Simulation summary

At the r²SCAN+rVV10 level, BiDy3Tl4S8 (R-3m, #166) shows an energy above hull of 1 meV/atom, a density of 7.08 g/cm³ and a formation energy with spin-orbit coupling of -1.376 eV/atom.
At the r²SCAN level, Y4AsS3 (Pm-3m) shows a mean Bader basin volume (Y) of 15.4 Å³, a mean Bader basin volume (As) of 31.7 Å³ and a mean Bader basin volume (S) of 27.7 Å³.
At the r²SCAN+rVV10 level, SiSb (C2/m) shows an electron mass within layers of 0.28 m_e, an electron density of states mass of 0.59 m_e, an effective density of conduction states at 300 K of 1.1e+19 per cm³, a distance to the next conduction band of 0.43 eV, a hole mass of 0.44 m_e and a hole mass within layers of 0.53 m_e.
At the r²SCAN level, Ni17Sr2 (R-3m, #166) shows a formation energy of 0.03 eV per atom.
At the r²SCAN+rVV10 level, TaSiSe (P4/nmm, #129) shows a unscreened plasma energy of free electrons of 3.85 eV, a least unscreened plasma energy over polarisations of 1.80 eV, a lowest plasmon of 20.57 eV, a sunlight absorbed by an opaque piece of 57 %, a daylight through a 10 nm film of 40 % and a width of hyperbolic range of 0.12 eV.
According to r²SCAN, ZnZr2C (Cmcm, #63) (remark: metallic, and in good metals electrons carry most of the heat) has a bulk over shear modulus of 2.07, a longitudinal sound speed of 5.78 km/s, a transverse sound speed of 3.13 km/s, a mean sound speed of 3.49 km/s, a Debye temperature of 410 K and a minimum lattice thermal conductivity of 1.0 W/(m K).
At the r²SCAN level, Cs3BSe3O12 (P2_1/c, #14) shows a field gradient Vzz (B) of -0.55 ×10²¹ V/m², a field gradient's asymmetry (B) of 0.90, a quadrupole coupling size (B) of 0.544 MHz and a highest NQR line (B) of 0.307 MHz.
According to r²SCAN+U, PdCoMgO4 (Imma, #74) has a nearest neighbours (Mg–O) of 1.96 Å, a nearest neighbours (Pd–O) of 2.01 Å and a nearest neighbours (Co–O) of 2.04 Å.
According to r²SCAN, BeLiRbH4 (P2_1/m, #11) has a mean Bader basin volume (Rb) of 26.5 Å³, a mean Bader basin volume (Li) of 3.9 Å³, a mean Bader basin volume (Be) of 2.2 Å³ and a mean Bader basin volume (H) of 13.5 Å³.
According to r²SCAN, PtNi4La2Sb3 (P-4m2, #115) has a mean Bader basin volume (La) of 21.4 Å³, a mean Bader basin volume (Ni) of 14.6 Å³, a mean Bader basin volume (Pt) of 22.4 Å³ and a mean Bader basin volume (Sb) of 23.5 Å³.
At the r²SCAN+rVV10 level, HfSc3K3Te8 (R-3m, #166) shows a quadrupole coupling size (Sc) of 3.12 MHz, a highest NQR line (Sc) of 0.642 MHz, a field gradient Vzz (Hf) of -2.33 ×10²¹ V/m², a field gradient's asymmetry (Hf) of 0.00, a quadrupole coupling size (Hf) of 190 MHz and a highest NQR line (Hf) of 40.7 MHz.
At the r²SCAN+rVV10 level, PdBaH2Cl8 (P-1, #2) shows a mean Bader basin volume (Ba) of 26.6 Å³, a mean Bader basin volume (Pd) of 12.5 Å³, a mean Bader basin volume (H) of 3.1 Å³ and a mean Bader basin volume (Cl) of 27.1 Å³.
At the r²SCAN+rVV10 level, Ba5As2PO (Cmc21) shows a distance to the next valence band of its spin of 0.01 eV.
At the r²SCAN+rVV10 level, PbAcO2Br (I4mm) shows a bulk over shear modulus of 1.55, a longitudinal sound speed of 2.97 km/s, a transverse sound speed of 1.75 km/s, a mean sound speed of 1.93 km/s, a Debye temperature of 204 K and a minimum lattice thermal conductivity of 0.45 W/(m K).
According to r²SCAN, InPdRhBa6 (P312, #149) has a states at the Fermi level of 0.46 per eV per atom.
According to r²SCAN, AlAu (Pnma, #62) has an interband ε2 (3 eV) of 16 and an interband ε2 (5 eV) of 4.8.
At the r²SCAN+rVV10 level, UCdPb2S6 (R3, #146) shows a theoretical least direct gap of 1.11 eV and a theoretical band gap with spin-orbit coupling of 0.83 eV.
At the r²SCAN level, SrIn2Sn6 (Cmmm) shows a mean Bader charge (Sr) of 1.24 e, a mean Bader charge (In) of 0.20 e and a mean Bader charge (Sn) of -0.27 e.
According to r²SCAN, Mg2Pd3Si (R-3m) has a quadrupole coupling size (Pd) of 174 MHz, a highest NQR line (Pd) of 47.3 MHz, a field gradient Vzz (Si) of -3.97 ×10²¹ V/m² and a field gradient's asymmetry (Si) of 0.00.
According to r²SCAN, ZnPt7Si2 (I4/mmm, #139) has an interband ε2 (3 eV) of 13 and an interband ε2 (5 eV) of 6.4.
At the r²SCAN level, V2RhGa (I4/mmm) shows an electrons per atom (filled shells, Ga 4p) of 2.5 and a band centre from the Fermi level (filled shells, Ga 4p) of -3.47 eV.
At the r²SCAN level, Cr2HfCP (Cmcm, #63) shows a theoretical band gap of 0.00 eV.
At the r²SCAN level, K2SbSO4F3 (P2_12_12_1, #19) shows a mean Bader charge (K) of 0.91 e, a mean Bader charge (Sb) of 2.17 e, a mean Bader charge (S) of 4.04 e, a mean Bader charge (O) of -1.43 e and a mean Bader charge (F) of -0.77 e.
According to r²SCAN, BaSrPdO3 (Imm2) has a field gradient Vzz (Ba) of 3.02 ×10²¹ V/m², a field gradient's asymmetry (Ba) of 0.23, a quadrupole coupling size (Ba) of 17.2 MHz, a highest NQR line (Ba) of 8.69 MHz, a field gradient Vzz (Sr) of 3.51 ×10²¹ V/m² and a field gradient's asymmetry (Sr) of 0.73.